DFT results

1. elementary step Ti(CH3)(NH2)Cl3* → Ti(CH3)(NH)Cl3* + H* at the N/Ti-terminated (100) surface of TiN: optB88-vdW//rev-vdW-DF2 (remark: the same calculation in rev-vdW-DF2 missed its lab check) forward barrier E_a,fwd, referenced to the adsorbed reactant 1.41 eV
2. a-InGaZnO (In:Ga:Zn = 1:1:4), O atom (bonded to 1 In and 3 Zn at 1.92 to 2.15 Å), defect-free, quenched sample 2: r2SCAN (remark: such values missed their lab check; a learned potential made the glass) ¹⁷O QCC (C_Q) -3.35 MHz, EFG asymmetry parameter η 0.35
3. dangling bond on an N atom bonded to two Si and one Ga, near Si3N4/polar-GaN interfaces, 1.3 Å into the amorphous Si3N4 from interface 1, the Ga face, (0001), of GaN against Si3N4, total charge 0, reaction: N-H + H′2 → N-H′ + HH′: r2SCAN (remark: one path at one site in one model; an end point may not be fully relaxed; more than one step, with one saddle converged; the path dips below its end; only H's modes are counted; not checked against measurements) ΔZPE of the forward barrier for H -0.138 eV, zero-point energy contribution to the forward reaction barrier for deuterium -0.098 eV, zero-point correction to the reverse barrier with hydrogen -0.137 eV, ΔZPE of the reverse barrier with deuterium -0.097 eV, change in reaction energy due to zero-point energy, for hydrogen 0.000 eV, ZPE correction to the reaction energy (D) 0.000 eV
4. polar orthorhombic (Pca21) Hf0.5Zr0.5O2 with Ge on 3.12% of the cation sites and uncompensated vacancies on 1.56% of the O sites, stress-free, one quasi-random Zr16Hf15GeO63 cell, uniform polarization reversal through the tetragonal structure: PBEsol (remark: not checked against measurements) polarization switching barrier 46.8 meV per formula unit, energy of the switched state relative to the initial state, with the dopant sites unchanged 27.0 meV per formula unit, P_s along c (ΔP/2) 49.1 μC cm⁻²
5. NiSi2 [Fm-3m], free-standing 0.86 nm diameter [100] nanowire, 24 atoms per repeat, as Ni8Si16, 300 K, current along the wire: RPBE on rescaled r²SCAN geometries (remark: not checked against measurements; run without spin, though it may be magnetic) ballistic conductance for a Fermi level shift of -0.2 eV 4.14 G₀, ballistic conductance for a Fermi level shift of -0.1 eV 5.28 G₀, ballistic conductance for a Fermi level shift of +0.1 eV 7.10 G₀, ballistic conductance for a Fermi level shift of +0.2 eV 6.43 G₀
6. abstraction reaction Al(CH3)3 + Cl → Al(CH2)(CH3)2 + HCl in the gas phase: ωB97X-D3(BJ) reacting C-H bond length in reactant 1 1.10 angstrom, Mayer bond order of the first reactant's reacting carbon–hydrogen bond 0.94, atomic charge of Al in the first reactant from Hirshfeld population analysis 0.59 e, net atomic charge on the first reactant's reaction-site C from Hirshfeld population analysis -0.32 e
7. adsorbed MoBr2 on Si-terminated Mo5Si3(110): r²SCAN+rVV10//rev-vdW-DF2 (remark: the same calculation in rev-vdW-DF2 missed its lab check) formation energy with Mo(s), HBr(g) and H2(g) as reference states -3.24 eV
8. monoclinic hafnium oxide, Ti_Hf-V_O pair, charge +1, spin 1/2, on the O site with 3 Hf at a mean 2.08 Å, about C1 symmetry, nucleus: O with 1 Ti at 2.12 Å and 3 Hf at 2.13 to 2.21 Å, 2.12 Å from the atom with the most spin: r²SCAN on HSE06 geometries (remark: in a test radical the isotropic part was over 25% off the all-electron value) ¹⁷O isotropic hyperfine coupling constant -6.72 MHz, b(¹⁷O) in A∥ = a + 2b -2.67 MHz
9. a-InGaZnO (In:Ga:Zn = 4:1:1), In atom (bonded to 6 O; 2.93 Å from the defect) at an O vacancy holding two H (charge +2; as one H on metal and a hydroxyl; the missing O was bonded to 3 In and 1 Ga; nearest metals In at 2.2 Å, In at 2.2 Å, In at 2.3 Å, Ga at 2.4 Å and In at 3.1 Å): r2SCAN (remark: not checked against measurements; a learned potential made the glass; without the cell's charged background, about 0.2 eV higher per unit of positive charge; with the core hole its sign may differ) initial-state indium 1s core-electron binding energy minus its mean value in the film without defects 0.19 eV, initial-state chemical shift of the In 1s XPS binding energy from the same atom's defect-free value 0.15 eV
10. InGaZnO4 in the amorphous state, Zn atom (bonded to 4 O; 3.37 Å from the defect) at interstitial H (charge -1; as a hydroxyl; nearest metals In at 2.6 Å, Zn at 2.6 Å, Ga at 2.7 Å, In at 2.7 Å and In at 2.7 Å): HSE06 on r²SCAN geometries (remark: such values missed their lab check; a learned potential made the glass; metals trap two of the electrons, and in HSE06 such forms are almost never as stable as charge +1) ⁶⁷Zn quadrupolar coupling constant C_Q -13.7 MHz
11. non-crystalline In-Zn oxide of metal composition In:Zn = 1:1, O atom (bonded to 2 In and 2 Zn; 3.20 Å from the defect) at an O vacancy holding one H (charge -1; as H on metal; the missing O was bonded to 3 In and 1 Zn; nearest metals In at 1.7 Å, In at 2.3 Å, In at 2.5 Å, In at 2.5 Å and Zn at 3.5 Å): r2SCAN (remark: not checked against measurements; a learned potential made the glass; it may ionize in a larger cell; metals trap two of the electrons, and in HSE06 such forms are almost never as stable as charge +1; without the cell's charged background, about 0.2 eV higher per unit of positive charge; with the core hole its sign may differ) initial-state oxygen 1s core-electron binding energy minus its mean value in the film without defects -0.22 eV, initial-state chemical shift of the O 1s XPS binding energy from the same atom's defect-free value -0.23 eV
12. Al2 Y1 [Fd-3m, No. 227]: RPBE (remark: not checked against measurements) combined area of the spin-up and spin-down Fermi surfaces 17.7 Å⁻², Fermi velocity averaged over the Fermi surface 4.55 ×10⁵ m/s, N(E_F) 0.658 states/(eV atom)